Calculated properties

low-density non-crystalline InGaZnO₄ (mass density 5.53 g/cm³), O atom (bonded to 3 Ga; 2.58 Å from the defect) at an O vacancy (charge +2; the missing O was bonded to 1 Ga and 3 Zn; nearest metals Ga at 2.3 Å, Zn at 2.6 Å, Zn at 3.1 Å, Zn at 3.5 Å and Ga at 3.6 Å) / HSE06 on r2SCAN geometries (remark: such values missed their lab check; a learned potential made the glass) / ¹⁷O NMR quadrupolar coupling parameter C_Q 5.49 MHz
amorphous In-Ga-Zn oxide (In:Ga:Zn = 2:1:2), O atom (bonded to 3 In and 1 Ga; 3.11 Å from the defect) at an O vacancy (charge 0; the missing O was bonded to 2 In and 2 Zn; nearest metals In at 2.0 Å, In at 2.2 Å, Zn at 2.6 Å, Zn at 3.1 Å and In at 3.7 Å) / DFT-r2SCAN (remark: such values missed their lab check; a learned potential made the glass; it may ionize in a larger cell) / ¹⁷O NMR quadrupolar coupling parameter C_Q 3.06 MHz / η (EFG) 0.61
amorphous In-Zn oxide (In:Zn = 1:3), O atom (bonded to 4 Zn at 1.94 to 2.01 Å), defect-free, quenched sample 3 / LAK on r2SCAN geometries (remark: such values missed their lab check; a learned potential made the glass) / ¹⁷O NMR quadrupolar coupling parameter C_Q 1.73 MHz
amorphous Ga-Zn oxide (Ga:Zn = 1:1), O atom (bonded to 1 Ga and 3 Zn; 2.85 Å from the defect) at interstitial H (charge -1; as a hydroxyl; nearest metals Ga at 2.3 Å, Zn at 2.5 Å, Zn at 2.8 Å, Zn at 2.9 Å and Zn at 3.0 Å) / LAK on r2SCAN geometries (remark: such values missed their lab check; a learned potential made the glass; metals trap two of the electrons, and in HSE06 such forms are almost never as stable as charge +1; includes a lasting rearrangement of the glass) / ¹⁷O NMR quadrupolar coupling parameter C_Q -3.12 MHz